Computed values

## monoclinic IGZO (space group P2/m), fluorine-nitrogen pair (FO–NO), Ga and Zn ordered in rows, charge +1, spin 1/2, on the O site with 2 Ga and 2 Zn at a mean 2.03 Å and the O site with 3 In and 1 Zn at a mean 2.12 Å, about Cs symmetry, nucleus: Zn with 4 O at 1.94 to 2.02 Å, 2.57 Å from the atom with the most spin
HSE06 results
remark: the isotropic part lacks core polarization
principal ⁶⁷Zn hyperfine value (smallest in size): -10.7 MHz
principal ⁶⁷Zn hyperfine value (middle in size): -16.4 MHz
principal ⁶⁷Zn hyperfine value (largest in size): -16.5 MHz

## wurtzite ZnO (space group P63mc), Ga on Zn's site next to a vacancy of Zn, charge +1, spin 1, about Cs symmetry, nucleus: Zn with 4 O at 1.93 to 2.01 Å, 2.01 Å from the atom with the most spin, mean of 2 alike
HSE06 results
remark: the isotropic part lacks core polarization
principal ⁶⁷Zn hyperfine value (smallest in size): -6.75 MHz
principal ⁶⁷Zn hyperfine value (middle in size): -9.75 MHz
principal ⁶⁷Zn hyperfine value (largest in size): -10.2 MHz